Q: What does DFT (r2SCAN) give for HfPbGeSiO8 (P-1)?
A: The mean separation ⟨d⟩ between lead and its 6 closest neighbors is 2.149 Å.

Task: estimate the HSE06@PBE result for the (10-10) wurtzite MgS surface (13.9 Å thin film).
Answer: calculated Eg 4.29 eV

Q: What does hybrid DFT (HSE06) give for orthorhombic Sn2SiGeO8 (Immm, orthorhombic)?
A: The calculated maximum gap around the Fermi energy is 3.439 eV and the calculated energy gap between occupied and unoccupied states is 3.439 eV.

Task: estimate the DFT-PBEsol result for a Ga_Si center (next to 4 Ge) in trigonal Ge3Si2C (P3m1, trigonal) (1 out of 8).
Answer: density of states within about 0.4 eV of the Fermi energy 0.179 states/eV per atom

Q: What does DFT-PBEsol give for hexagonal Y2ScAlO6 (P-6m2, hexagonal) (remark: without LO-TO splitting)?
A: The highest phonon wavenumber at q = 0 (without LO–TO splitting) is 825 cm⁻¹.

Q: What does r2SCAN+D3(BJ) give for a v_Se× center (site 3 of 4) in trigonal WMoS2Se2 (P3m1, trigonal) (calculated in a cell of 36 atoms)?
A: The calculated energy gap between occupied and unoccupied states is 0.071 eV.

Task: estimate the DFT-PBE result for the (001) tetragonal WSi2 surface (3.9 Å thin film).
Answer: mean nearest-neighbor separation 2.534 Å, geometric slab thickness excluding atomic radii 2.499 Å and shortest interatomic distance 2.499 Å

Task: estimate the DFT-PBEsol result for monoclinic ScTaO4 (Pc, monoclinic).
Answer: mean separation ⟨d⟩ between tantalum and its 7 closest neighbors 2.058 Å

Q: What does DFT-PBEsol give for the (100) tetragonal ThCo2Si2 surface (I4/mmm, tetragonal) (8.0 Å thin film)?
A: The density of states within about 0.2 eV of the Fermi energy is 0.572 states/eV per atom and the maximum spin magnetic moment on a single atom is 0.000 μB.

Q: What does PBE+D3(BJ) give for a freestanding sheet of orthorhombic SnO (Pmn2_1, orthorhombic) (4 ML)?
A: The cleavage energy is 0.42 J/m².

Experimentally, SiO2 (amorphous) has an ionisation energy of 9.4 eV.
Task: estimate the DFT-PBE result for the (001) α-cristobalite SiO2 surface (7.0 Å thin film).
Answer: VBM depth below vacuum 8.12 eV

Q: What does DFT-PBEsol give for tetragonal RuFe2Pd (P4/mmm, tetragonal) (remark: not the ground state)?
A: The unit cell dimension a is 2.973 Å, the c is 5.884 Å, the crystal density is 10.19 g/cm³, the mean nearest-neighbor separation is 2.544 Å and the shortest interatomic distance is 2.522 Å.